{"formula": "EuCuF6", "sg": "R-3, no. 148", "xc": "r2SCAN shifted to the HSE06 gap", "n⊥c (λ = 589 nm)": 1.63, "refractive index nc at 589 nm": 1.67}